Simulation summary

compound & space group & system & functional & remark & electron affinity (EA) [eV] \\
\hline
InSbSe$_3$ & R3m & isolated sheet, 1-layer & r²SCAN+D3(BJ) & doubtful & 5.05 \\
gold sesquioxide & Fdd2 & (010) face, d$_{slab}$ = 12.8 Å & HSE06@PBE & doubtful: the step to a band edge, which was taken from another method's bands, may not hold here & 6.31 \\